First-principles data

[r2SCAN] a-InGaZnO4 obtained at a quenching rate of 270 K ps⁻¹, In atom (with a share of the trapped electrons; neighbours O at 2.11, 2.20 and 2.20 Å; nearest metal Zn at 2.87 Å; 3.75 Å from the defect) at an O vacancy holding one H (charge -1; as H on metal; the missing O was bonded to 1 In and 2 Ga; nearest metals Ga at 1.7 Å, Ga at 1.8 Å, In at 2.5 Å, Ga at 3.4 Å and Zn at 3.4 Å) (remark: a learned potential made the glass; metals trap two of the electrons, and in HSE06 such forms are almost never as stable as charge +1; includes a lasting rearrangement of the glass): change in s-orbital occupation in the atomic sphere relative to the same atom in the defect-free structure = 0.18